| Compound | Symmetry | Functional | Result |
|---|---|---|---|
| ScGeS | P4/nmm | DFT-r2SCAN | ΔE_f -1.3 eV/atom |
| Co7Ni3 | Amm2 | DFT-r2SCAN | G 104 GPa; Young's modulus of elasticity 269 GPa |
| rhombohedral CaUO4 | - | DFT-HSE06 | magnetic moment 0.0 μ_B/atom |
| vacancy-ordered double perovskite Cs2PtI6 | - | DFT-r2SCAN | ρ_calc 5.25 g/cm3; formation energy ΔE_cp relative to the most competing phases -77 meV/atom; E_coh per atom 2.59 eV/atom |